GaInSSe in #160
functional: PBE+D3
cell volume per atom: 25.9 Å³/atom

Ni2PtGeSi2 in #25, pressurized to 16 GPa
functional: PBEsol
cell volume per atom: 12.0 Å³/atom